First-principles data

GaPt4Fe3 (010) [#47]
functional: r2SCAN
specific surface energy: 2.03 J m⁻²

AuAgCl4 (112) [#15]
functional: r²SCAN+D4
specific surface energy: 0.22 J m⁻²

BaCaSb4 [Pm], (10-3) surface
functional: r²SCAN+rVV10
specific surface energy: 0.61 J m⁻²

AgCuCdSiTe4 [I-4], (102) surface
functional: r²SCAN+rVV10
specific surface energy: 0.49 J m⁻²

Ti7ZrCa8O24 (110) [#87]
functional: r2SCAN
specific surface energy: 1.14 J m⁻²

LaYbSe3 [Cmcm], (023) surface
functional: r²SCAN+rVV10
specific surface energy: 0.76 J m⁻²

YRbCs2F6 (110) [#225]
functional: r2SCAN
specific surface energy: 0.26 J m⁻²

RuZr16Pb15O48 (111) [#1]
functional: r2SCAN
remark: may be polar
specific surface energy: 0.82 J m⁻²

GaCo4Mn3 (110) [#229]
functional: r2SCAN
specific surface energy: 2.19 J m⁻²

BaZnIn3 [I4mm], (100) surface
functional: r2SCAN
specific surface energy: 0.68 J m⁻²

MgPd2Sn2 [Pmmn], (113) surface
functional: r2SCAN
specific surface energy: 0.91 J m⁻²

Ta3Y2Ge4 (110) [#14]
functional: r2SCAN
specific surface energy: 1.86 J m⁻²

Li [Im-3m], (111) surface
functional: r2SCAN
specific surface energy: 0.53 J m⁻²

Ir2LaGe2 (103) [#129]
functional: r²SCAN+rVV10
specific surface energy: 1.65 J m⁻²

ZnRu2W (110) [#225]
functional: r2SCAN
specific surface energy: 2.75 J m⁻²

SnGeNb2P6O24 (10-14) [#146]
functional: r2SCAN
remark: may be polar
specific surface energy: 1.44 J m⁻²